DFT results

compound; space group; system; method; remark; result
MnNi5Sb; P4/mmm; -; PBEsol; -; "density of states within about 0.4 eV of the Fermi energy 0.924 states/eV per atom; spin polarization near E_F 26.45 %; highest spin magnetic moment among all atomic sites 3.140 μ_B"
tetragonal Fe2Al; I4/mmm; (110) facet, d_slab = 10.1 Å; PBEsol; -; total magnetic moment per atom 1.25 μB/atom
tetragonal Sr3Sc2O5Te; P4/mmm; P substitutional on O (P(O)) (4-fold site), P doping level: 5%; r2SCAN; -; "lattice parameter c 11.41 angstrom; doped-site bond distance d_avg, averaged over the 2 nearest neighbours 2.439 angstrom; volume change per atom 4.016 %"
monoclinic Ga3Al2N2P3; Cm; -; r2SCAN+D4; -; average volume per atom 15.9 Å^3/atom
tetragonal ZrPd14In; P4/mmm; neutral Pd vacancy (V(Pd)) (site 5 of 5), 32-atom supercell, elemental reference states; PBEsol; -; formation enthalpy 1.56 eV
tetragonal Fe4Co3; I4/mmm; (100) facet, d_slab = 5.6 Å; PBEsol; -; total magnetic moment per atom 2.34 μB/atom
tetragonal Ag9ZnIn2; P4/mmm; Cd substitutional on In (Cd(In)), substitution level 1/4; r2SCAN; -; "unit-cell edge length a 4.158 angstrom; lattice parameter c 12.25 angstrom; doped-site bond distance d_avg, averaged over the 12 nearest neighbours 2.945 angstrom; volume change per atom -0.390 %"
trigonal Y3NiSn5; P31m; In substitutional on Sn (In(Sn)) (9-fold site), substitution level 1/15; HSE06; -; density of states within about 0.4 eV of the Fermi energy 0.459 states/eV per atom
monoclinic Ag2BrCl3; Pm; free-standing 2D crystal, 2-layer stack; r2SCAN+D4; doubtful; vacuum work function 7.01 eV
monoclinic TiS3 (titanium trisulphide); P2_1/m; Be substitutional on S (Be(S)) (site 3 of 3), substitution level 1/24; HSE06; doubtful: the moment doesn't fit the electron count, so bands are partly filled on this k-mesh; "calculated HOMO-LUMO energy gap ΔE_HL 0.000 eV; total spin moment per cell 1 μ_B; highest spin magnetic moment among all atomic sites 0.370 μ_B"
Ni2AuCu8; C2/m; (001) surface, 16.5 Å film; HSE06; doubtful: it includes the strain energy of another functional's geometry; E_surf 1.86 J/m^2
tetragonal Ta2NbIr; P4_2/mmc; Ag substitutional on Ir (Ag(Ir)), substitution level 1/8; r2SCAN; -; density of states within about 0.4 eV of the Fermi energy 0.660 states/eV per atom
delta′-niobium(III) nitride; -; F substitutional on N (F(N)), F doping level: 25%; PBEsol; -; density of states within about 0.4 eV of the Fermi energy 0.541 states/eV per atom
tetragonal UNiB4; I4/mmm; -; PBEsol; -; "density of states within about 0.4 eV of the Fermi energy 0.957 states/eV per atom; spin polarization near E_F 26.35 %; highest spin magnetic moment among all atomic sites 0.805 μ_B"
SrRuOsO6; P312; N substituting for O, 16.7% N; HSE12s; doubtful: the k-points may have missed a band edge, or a crossing of bands; "calculated width of the largest electronic gap close to E_F 1.251 eV; calculated HOMO-LUMO energy gap ΔE_HL 1.251 eV"
B2 IrAl; -; Ge substitutional on Ir (Ge(Ir)), substitution level 1/16; PET-OMat-S (machine-learned potential); -; energy of substitution 3.36 eV
monoclinic LuSeO3F; P2_1/m; (010) facet, d_slab = 13.8 Å; r2SCAN; doubtful: the cells may differ in a second way, such as a distortion that only some of them made, so their differences needn't come from the stated change; E_vac − E_CBM 2.63 eV
triclinic Cs3CuF6; P-1; -; DD-r2SCANH; -; "calculated HOMO-LUMO energy gap ΔE_HL 6.833 eV; highest spin magnetic moment among all atomic sites 1.443 μ_B"
cubic Lu4Ru7Ge6; Im-3m; neutral Lu vacancy (V(Lu)), periodic cell with 34 atoms; r2SCAN; -; density of states within about 0.4 eV of the Fermi energy 0.750 states/eV per atom
MgCd2ZnO4; C2/m; (010) surface, 4.7 Å film; HSE06; -; calculated lowest direct bandgap 0.604 eV
rhombohedral Hg2Zn3SeTe4; R3m; (11-20) facet, d_slab = 8.7 Å; N12; -; calculated lowest direct bandgap 1.149 eV
tetragonal CaCu2Bi2O4Se2; I4/mmm; neutral Bi vacancy (V(Bi)), periodic cell with 33 atoms; LDA; -; density of states within about 0.4 eV of the Fermi energy 0.722 states/eV per atom
Ca2MgSbBi; Cmc21; (100) surface, 9.4 Å film; PET-OMat-S+D3(BJ) (machine-learned potential); -; E_surf 0.97 J/m^2
Sc2Ge2Te5; Cm; -; optPBE-vdW; -; calculated lowest direct bandgap 1.153 eV
Zr2Pd9Ga; P4/mmm; Hf substituting for Zr, 1 in 4; PBEsol; -; energy of substitution -0.15 eV
Ag6GeSO8; I41/amd; Au substituting for Ag (5-fold site), 1 in 12; r2SCAN0; doubtful; calculated width of the largest electronic gap close to E_F 2.084 eV
monoclinic Ta2CSeS; P2/m; -; HSE06+D3(BJ); -; heat of formation -1.05 eV/atom
tetragonal NbIrCo2; P4/mmm; neutral Nb vacancy (V(Nb)), periodic cell with 32 atoms; HSE12s; -; density of states within about 0.4 eV of the Fermi energy 0.332 states/eV per atom
orthorhombic Y2Pt3PdGa4; C222; Al substitutional on Ga (Al(Ga)) (site 2 of 3), substitution level 1/12; r2SCAN+rVV10; -; energy of substitution -0.38 eV
Mg2Zn2S3Te; Cm; (010) surface, 8.0 Å film; HSE12; -; calculated lowest direct bandgap 3.855 eV
tetragonal rutile tin(IV) oxide; -; P substitutional on O (P(O)), P doping level: 3.12%; r2SCAN+D3(BJ)-ATM; -; "total spin moment per cell 1 μ_B; highest spin magnetic moment among all atomic sites 0.530 μ_B"
tetragonal Ba2CuTeO6; I4/mmm; -; PBEsol+DMFT; -; "largest lasting magnetic moment of any d shell in the paramagnetic regime 0.913 μ_B; max. instantaneous d moment 0.973 μ_B"